First-principles data

- (110) YSc2Ir3 surface (P4/mmm, No. 123), 9.1-Å-thick slab: r2SCAN work function 3.97 eV
- (110) WTiO4 surface (Pmc2_1, No. 26), 3.6-Å-thick slab: HSE06 calculated band gap 1.42 eV
- Pt3PdSe8, sheet: r2SCAN+rVV10 ionization energy 5.89 eV
- YScSe2 (P4/mmm), neutral Se-on-Sc antisite, 32-atom cell, from the pure elements: HSE06 (remark: doubtful: it includes the strain energy of another functional's geometry) defect formation energy 0.05 eV
- YMn3Ga4O12 (Im-3, No. 204): r2SCAN+rVV10 (remark: not the ground state) volume 9.9 Å³/atom
- Cu2Cr3SbS8 (R-3m, No. 166), iron substitutional on copper (Fe(Cu)), 1-in-4 replacement: r2SCAN substitution energy 0.03 eV
- (110) SrSnO3 surface (Cmcm, No. 63), 9.2-Å-thick slab: HSE06 mean distance to the nearest neighbour 2.104 Å, distance between the film's outermost nuclei 8.528 Å, shortest distance between two atoms 1.939 Å
- CoAl5 (I4/mcm, No. 140), neutral cobalt-on-aluminum antisite defect (Co(Al)) (9-fold site), 24-atom supercell, Co-rich conditions: HSE06 (remark: doubtful: it includes the strain energy of another functional's geometry) defect formation energy 0.84 eV
- TaWMo2N4 (P-3m1), neutral H interstitial, 32-atom cell, from the pure elements: HSE06 (remark: doubtful: it includes the strain energy of another functional's geometry) defect formation energy 1.50 eV
- NbSe2 (P6_3/mmc, No. 194), copper substitutional on niobium (Cu(Nb)) (site 2 of 2), 1-in-12 replacement: r2SCAN+rVV10 lattice constant a 3.481 Å, lattice constant c 25.04 Å, mean distance from the doped site to its 6 nearest neighbours 2.639 Å, change in volume per atom -0.127 %
- Ag2Te2Se (C2/m): MACE-MPA-0 (machine-learned potential) energy of formation -0.01 eV/atom
- CuGa2Te4 (P-42m, No. 111): r2SCAN density of states within about 0.4 eV of the Fermi level 0.434 states/eV per atom
- (100) BeZn2SSe2 surface (Imm2, No. 44), 3.8-Å-thick slab: sX-LDA ionization energy 6.58 eV
- (100) Sr2Pd2Ga surface (Fdd2, No. 43), 10.1-Å-thick slab: r2SCAN density of states within about 0.2 eV of the Fermi level 0.662 states/eV per atom
- Hf3GaN2 (P6_3/mmc, No. 194), silicon substitutional on gallium (Si(Ga)), Si doping level: 12.5%: PBEsol density of states within about 0.4 eV of the Fermi level 0.347 states/eV per atom
- Ca3Ag2F8 (P2/m): PBEsol (remark: doubtful) hole mass (harmonic mean over directions) 8.322 m_e
- ordered In0.5Ga0.5Se (P-6m2, No. 187), sulfur substitutional on selenium (S(Se)) (site 2 of 4), 1-in-24 replacement: vdW-DF2 substitution energy -0.18 eV
- (100) Ti2NbB4 surface (Immm, No. 71), 7.6-Å-thick slab: r2SCAN mean distance to the nearest neighbour 2.004 Å, distance between the film's outermost nuclei 6.204 Å, shortest distance between two atoms 1.721 Å
- Ca5Pt2 (C2/c): r2SCAN+SOC (remark: doubtful: it includes the strain energy of another functional's geometry) energy of formation -0.71 eV/atom
- TiMoC (I41md), (110) surface, 7.5 Å film: LDA density of states within about 0.2 eV of the Fermi level 0.713 states/eV per atom
- HfZrBiSb (P-3m1), (11-20) surface, 8.2 Å film: r2SCAN density of states within about 0.2 eV of the Fermi level 0.685 states/eV per atom
- Sc2ZrGa9 (P4/mmm, No. 123), neutral oxygen interstitial (O(i)), calculated in a cell of 24 atoms: LDA density of states within about 0.4 eV of the Fermi level 0.377 states/eV per atom
- InAlBP3 (Imm2), (010) surface, 7.4 Å film: r2SCAN surface energy 0.77 J/m2
- TiTaW2 (P4mm, No. 99), neutral titanium vacancy (V(Ti)), calculated in a cell of 32 atoms: r2SCAN mean outward shift of the defect site's first shell of neighbours -0.036 Å, largest shift of a host atom 0.153 Å